formula & symmetry & case & functional & remark & electron affinity χ [eV] & measured \\
\hline
Sb$_2$Se$_2$Te & R3m, rhombohedral & 2D form, N = 2 layers & rev-vdW-DF2 & doubtful & 5.35 & - \\
clinosafflorite (cobalt diarsenide) & - & (010) face, 5.8-Å-thick slab & GGA-PBEsol & - & 4.69 & - \\
Sc$_2$LuN$_3$ (010) & Immm, orthorhombic & 9.2-Å-thick slab & LAK & - & 2.98 & - \\
PtO2 & P63mc & sheet, 5 layers & LDA & doubtful & 5.95 & - \\
Sb$_2$Cl$_3$I$_3$ & P31m, trigonal & 2D form, N = 2 layers & PBE0@PBE & doubtful & 4.60 & - \\
Mo$_2$S$_3$Se & P2$_1$/m, monoclinic & 2D form, N = 2 layers & r²SCAN & - & 4.04 & - \\
tin dioxide (SnO$_2$) & P3$_2$21, trigonal & (0001) face, 6.4-Å-thick slab & GGA-PBE & - & 6.58 & SnO2 (P42/mnm): electron affinity = 4.8 eV \\
h-tungsten trioxide (11$\bar{2}$0) & P6/mmm, hexagonal & 12.3-Å-thick slab & GGA-PBE & - & 6.26 & WO3 (P21/c): electron affinity = 6.4 eV \\
hexagonal indium nitride (11$\bar{2}$0) & - & 3.6-Å-thick slab & r²SCAN & - & 4.29 & InN (P63mc): electron affinity = 5.8 eV (approximate value) \\
Ta3N5 & Cmcm & (001) surface, 10.3 Å film & PBE0@PBE & - & 2.82 & - \\
AlGa$_2$In$_2$As$_5$ (11$\bar{2}$0) & R3m, rhombohedral & 4.1-Å-thick slab & GGA-PBEsol & - & 3.71 & - \\
Pb3GeSSe2Te & - & sheet & GGA-PBEsol & doubtful & 3.53 & - \\